MoO5V (space group P4/n), Nb_Mo center, sublattice concentration 1/4 / PBEsol / unit-cell edge length a: 6.586 Å / lattice constant c: 4.457 Å / mean dopant–neighbour distance over the 4 closest atoms: 1.840 Å / relative variation of the volume per atom: 0.805 %